DFT results

* NaNiO2 (P21/c), (010) surface, 6.0 Å film: r2SCAN+rVV10 electron affinity 3.52 eV
* RbTlS (No. 156), (11-20) face, film 6.4 angstroms in thickness: r2SCAN electron affinity 2.15 eV
* Ga5NPAs3 (Cm), (010) surface, 5.7 Å film: r2SCAN electron affinity 4.56 eV
* Cd2OSe (No. 122), (110) face, film 5.9 angstroms in thickness: HSE06 electron affinity 4.10 eV
* In3Al2N2P3 (No. 160), (11-20) face, film 7.6 angstroms in thickness: rMS-RPBEl electron affinity 4.25 eV
* MgZn2Se2Te (No. 8), (010) face, film 6.2 angstroms in thickness: PBEsol electron affinity 3.60 eV
* Cd3STe2 (P3m1), (11-20) surface, 6.6 Å film: WC electron affinity 3.71 eV
* CsKPdH2 (No. 107), (110) face, film 9.0 angstroms in thickness: r2SCAN electron affinity 1.44 eV
* ScInCrF6 (No. 5), (100) face, film 5.8 angstroms in thickness: HSE06 electron affinity 1.47 eV
* Ba2SbSnP (P21/m), (100) surface, 14.7 Å film: LDA electron affinity 2.61 eV
* Al2B3P4As (No. 160), (11-20) face, film 6.9 angstroms in thickness: r2SCAN+D4 electron affinity 4.56 eV
* Ge2PtS2Te2, ultrathin sheet: HSE06 electron affinity 4.80 eV